Calculated properties

LaF$_3$(0001), ligand transfer F* + In(CH3)3 → CH3* + InF(CH3)2, which hands CH3 to a top La atom (originally bonded to 9 F), surface area of 1.33 nm² per cell
functional: rev-vdW-DF2//r2SCAN+rVV10
remark: r2SCAN+rVV10 missed its lab check on barriers; no saddle was found
E$_a$ from the adsorbed state: 2.40 eV

silicon oxycarbide (amorphous, 9 at% C, 0 at% H, model formula Si$_{42}$C$_{10}$O$_{64}$), reaction Si-O + H2O → Si-OH + H-O of one molecule with one Si-O bond, one site chosen for a low-lying TS, d(Si–O) = 1.67 Å, ∠Si–O–Si = 133°, 4 O on the attacked Si, 2 Si on the leaving O
functional: r2SCAN+rVV10
remark: barely checked against measurements; the glass is a bond-switching model; other bonds change too; probably about 0.2 eV too low, to judge by coupled cluster on molecules; includes the molecule's move from another atom, where it may react more easily
activation energy relative to the molecule's lowest-energy state next to the bond: 0.69 eV